compound & space group & theory & bulk elastic modulus [GPa] \\
\hline
Pb6SnTe7 & R-3m & DFT-PBEsol & 45 \\